[DFT (r2SCAN)] a-In–Ga–Zn–O with cation ratio In:Ga:Zn = 1:2:1, O atom (bonded to 1 Ga and 2 Zn; 2.43 Å from the defect) at an O vacancy holding one H (charge -1; as H on metal; the missing O was bonded to 1 In, 2 Ga and 1 Zn; nearest metals Ga at 1.6 Å, In at 1.8 Å, Ga at 2.1 Å, Zn at 2.6 Å and Zn at 3.6 Å) (remark: not checked against measurements; a learned potential made the glass; metals trap two of the electrons, and in HSE06 such forms are almost never as stable as charge +1; without the cell's charged background, about 0.2 eV higher per unit of positive charge; with the core hole its sign may differ): initial-state chemical shift of the O 1s binding energy from its mean in the defect-free film = -0.42 eV, initial-state ΔBE(O 1s) vs. the same atom without the defect = -0.05 eV
[DFT (r2SCAN)] amorphous In-Zn oxide (In:Zn = 5:1), O atom (bonded to 2 In and 2 Zn; 3.37 Å from the defect) at an O vacancy holding one H (charge +1; as H on metal; the missing O was bonded to 4 In; nearest metals In at 2.0 Å, In at 2.2 Å, In at 2.8 Å, In at 3.0 Å and In at 3.6 Å) (remark: not checked against measurements; a learned potential made the glass; without the cell's charged background, about 0.2 eV higher per unit of positive charge; with the core hole its sign may differ): initial-state chemical shift of the O 1s binding energy from its mean in the defect-free film = 0.39 eV, initial-state ΔBE(O 1s) vs. the same atom without the defect = 0.01 eV
[DFT (r2SCAN)] amorphous In-Ga-Zn oxide (In:Ga:Zn = 5:1:6), O atom (bonded to 2 In and 1 Zn; to 3 In and 1 Zn without the defect; 2.84 Å from the defect) at an O vacancy holding one H (charge +1; as H on metal; the missing O was bonded to 1 In, 1 Ga and 1 Zn; nearest metals Zn at 1.8 Å, Ga at 2.0 Å, In at 2.7 Å, Zn at 3.3 Å and Zn at 3.4 Å) (remark: not checked against measurements; a learned potential made the glass; without the cell's charged background, about 0.2 eV higher per unit of positive charge; with the core hole its sign may differ): initial-state chemical shift of the O 1s binding energy from its mean in the defect-free film = -0.62 eV, initial-state ΔBE(O 1s) vs. the same atom without the defect = -0.15 eV
[DFT (r2SCAN)] amorphous InGaZnO4 of low density (4.75 g/cm³), O atom (bonded to 2 In, 1 Ga and 1 Zn; to 1 In, 1 Ga and 1 Zn without the defect; 2.98 Å from the defect) at an O vacancy (charge +2; the missing O was bonded to 1 In and 1 Ga; nearest metals In at 2.4 Å, Ga at 2.5 Å, In at 3.0 Å, Ga at 3.3 Å and Zn at 3.3 Å) (remark: not checked against measurements; a learned potential made the glass; includes a lasting rearrangement of the glass; without the cell's charged background, about 0.2 eV higher per unit of positive charge; with the core hole its sign may differ): initial-state chemical shift of the O 1s binding energy from its mean in the defect-free film = 0.48 eV, initial-state ΔBE(O 1s) vs. the same atom without the defect = 0.39 eV
[DFT (r2SCAN)] a-In–Ga–Zn–O with cation ratio In:Ga:Zn = 3:2:1, O atom (bonded to 3 In and 1 Zn; to 3 In without the defect; 2.90 Å from the defect) at an O vacancy (charge +2; the missing O was bonded to 3 In and 1 Ga; nearest metals Ga at 2.1 Å, In at 2.3 Å, In at 2.4 Å, In at 2.8 Å and Zn at 2.9 Å) (remark: not checked against measurements; a learned potential made the glass; includes a lasting rearrangement of the glass; without the cell's charged background, about 0.2 eV higher per unit of positive charge; with the core hole its sign may differ): initial-state chemical shift of the O 1s binding energy from its mean in the defect-free film = 0.34 eV, initial-state ΔBE(O 1s) vs. the same atom without the defect = 0.48 eV
[DFT (r2SCAN)] a-In–Ga–Zn–O with cation ratio In:Ga:Zn = 2:1:2, O atom (bonded to 1 In, 1 Ga and 1 Zn; 2.89 Å from the defect) at an O vacancy (charge 0; the missing O was bonded to 1 In, 1 Ga and 2 Zn; nearest metals Zn at 1.6 Å, Ga at 1.8 Å, Zn at 1.8 Å, In at 2.9 Å and Zn at 3.4 Å) (remark: not checked against measurements; a learned potential made the glass; with the core hole its sign may differ): initial-state chemical shift of the O 1s binding energy from its mean in the defect-free film = 0.18 eV, initial-state ΔBE(O 1s) vs. the same atom without the defect = -0.23 eV
[DFT (r2SCAN)] amorphous In-Zn oxide (In:Zn = 1:2), O atom (bonded to 1 In and 2 Zn; to 1 In and 3 Zn without the defect; 3.76 Å from the defect) at interstitial H (charge -1; as H on metal; nearest metals Zn at 1.6 Å, Zn at 1.8 Å, Zn at 2.3 Å, Zn at 3.1 Å and In at 3.3 Å) (remark: not checked against measurements; a learned potential made the glass; usually not the lowest form at this charge; includes a lasting rearrangement of the glass; without the cell's charged background, about 0.2 eV higher per unit of positive charge; with the core hole its sign may differ): initial-state chemical shift of the O 1s binding energy from its mean in the defect-free film = -0.42 eV, initial-state ΔBE(O 1s) vs. the same atom without the defect = -0.41 eV
[DFT (r2SCAN)] amorphous In-Zn oxide (In:Zn = 2:1), O atom (bonded to 3 In; to 4 In without the defect; 3.09 Å from the defect) at an O vacancy holding two H (charge 0; as two H on metals; the missing O was bonded to 4 In; nearest metals In at 2.1 Å, In at 2.2 Å, In at 2.7 Å, In at 3.0 Å and In at 3.5 Å) (remark: not checked against measurements; a learned potential made the glass; the structure isn't a minimum in HSE06; with the core hole its sign may differ): initial-state chemical shift of the O 1s binding energy from its mean in the defect-free film = -0.78 eV, initial-state ΔBE(O 1s) vs. the same atom without the defect = -0.12 eV
[DFT (r2SCAN)] a-In–Ga–Zn–O with cation ratio In:Ga:Zn = 4:1:1, O atom (bonded to 3 In; 3.82 Å from the defect) at interstitial H (charge -1; as a hydroxyl; nearest metals In at 2.4 Å, In at 2.4 Å, In at 2.5 Å, In at 2.9 Å and Ga at 3.0 Å) (remark: not checked against measurements; a learned potential made the glass; metals trap two of the electrons, and in HSE06 such forms are almost never as stable as charge +1; includes a lasting rearrangement of the glass; without the cell's charged background, about 0.2 eV higher per unit of positive charge; with the core hole its sign may differ): initial-state chemical shift of the O 1s binding energy from its mean in the defect-free film = 0.10 eV, initial-state ΔBE(O 1s) vs. the same atom without the defect = 0.04 eV
[DFT (r2SCAN)] a-In–Ga–Zn–O with cation ratio In:Ga:Zn = 2:1:1, O atom (bonded to 2 Ga and 1 Zn; 3.62 Å from the defect) at interstitial H (charge +1; as a hydroxyl; nearest metals Zn at 2.4 Å, Ga at 2.5 Å, In at 2.7 Å, Zn at 2.8 Å and Ga at 3.1 Å) (remark: not checked against measurements; a learned potential made the glass; without the cell's charged background, about 0.2 eV higher per unit of positive charge; with the core hole its sign may differ): initial-state chemical shift of the O 1s binding energy from its mean in the defect-free film = 0.54 eV, initial-state ΔBE(O 1s) vs. the same atom without the defect = 0.03 eV
[DFT (r2SCAN)] a-In–Ga–Zn–O with cation ratio In:Ga:Zn = 10:1:1, O atom (of a hydroxyl; neighbours Ga at 1.89 Å (which has 5 O), In at 2.18 Å (5 O); H at 0.976 Å; 0.98 Å from the defect) at interstitial H (charge -1; as a hydroxyl; nearest metals Zn at 2.3 Å, Ga at 2.4 Å, In at 2.6 Å, In at 2.6 Å and In at 2.9 Å) (remark: not checked against measurements; a learned potential made the glass; it may ionize in a larger cell; metals trap two of the electrons, and in HSE06 such forms are almost never as stable as charge +1; includes a lasting rearrangement of the glass; without the cell's charged background, about 0.2 eV higher per unit of positive charge; with the core hole its sign may differ): initial-state chemical shift of the O 1s binding energy from its mean in the defect-free film = 1.03 eV, initial-state ΔBE(O 1s) vs. the same atom without the defect = 1.44 eV
[DFT (r2SCAN)] indium zinc oxide (amorphous, 1 In per 5 Zn), O atom (neighbours Zn at 1.98 Å (which has 4 O), Zn at 2.02 Å (4 O), In at 2.18 Å (6 O), In at 2.23 Å (6 O); 3.78 Å from the defect) at an O vacancy holding one H (charge +1; as H on metal; the missing O was bonded to 4 Zn; nearest metals Zn at 1.9 Å, Zn at 2.0 Å, Zn at 2.0 Å, Zn at 2.8 Å and Zn at 3.1 Å) (remark: not checked against measurements; a learned potential made the glass; without the cell's charged background, about 0.2 eV higher per unit of positive charge; with the core hole its sign may differ): initial-state chemical shift of the O 1s binding energy from its mean in the defect-free film = 0.02 eV, initial-state ΔBE(O 1s) vs. the same atom without the defect = -0.29 eV